* h-BN, N–vacancy complex (NB–VB), at the measured lattice, charge 0, spin 1/2, about Cs symmetry, nucleus: B with 3 N at 1.38 to 1.55 Å, 3.7 Å from the atom with the most spin: PBEsol on HSE06 geometries isotropic hyperfine parameter a for ¹¹B 6.57 MHz, A_dip(¹¹B) (A∥ = A_iso + 2A_dip) 5.32 MHz, ¹¹B quadrupolar coupling constant C_Q 2.68 MHz, Voronoi spin population of the atom 0.015 electrons